crystal	symmetry	functional	net spin moment [μB per atom]
MgCuAl3Sb4	P-43m	r²SCAN+rVV10	0.00